crystal & system & method & remark & result \\
\hline
Al$_2$O$_3$(0001) (α phase, clean surface) & Cl atom (bonded to Al of the surface) of reacted NbCl5 (split into Cl4Nb (on Al and O) and Cl (on Al)), coverage 0.73 per nm² & r²SCAN+rVV10 & other products may be lower & Cl–Al(surf) bond length 2.14 Å; height above the topmost non-hydrogen atom of the adsorbate-free surface 2.6 Å \\
amorphous InGaZnO4 with 6.9 OH per nm² & Cl atom (in AlClHO; bonded to Al) of the adsorbed product of the step O-AlMeCl* + H2O → O-AlCl(OH)* + CH4 (earlier: AlMe2Cl monomer binds at O-H and loses Me as CH4), coverage 0.86 per nm² & r²SCAN+rVV10 & one small patch, and a learned potential made the glass; the surface is metastable, as it has a lower form; the product may have lower forms & length of the Cl–Al bond 2.12 Å; height above the topmost non-hydrogen atom of the adsorbate-free surface 3.0 Å \\
bare Ru(0001) surface & Cl atom (bonded to Al, and to Ru of the surface; one of 2 alike) of intact adsorbed AlCl3, coverage 0.99 per nm² & r²SCAN+rVV10 & at best metastable, as a reacted form is lower & length of the Cl–Al bond 2.28 Å; Cl–Ru(surf) bond length 2.46 Å; height above the topmost non-hydrogen atom of the adsorbate-free surface 2.5 Å \\
clean (110) surface of RuAl & Cl atom (bonded to Al and 2 Ru of the surface; one of 2 alike) of reacted WCl6 (split into Cl4W (on Al and Ru) and 2 × Cl (on Al and Ru)), coverage 1.00 per nm² & r²SCAN+rVV10 & other products may be lower & Cl–Al(surf) bond length 2.39 Å; min. Cl-Ru bond length (to surface) 2.47 Å; Cl-Ru bond length to surface (max) 2.51 Å; height above the topmost non-hydrogen atom of the adsorbate-free surface 1.9 Å \\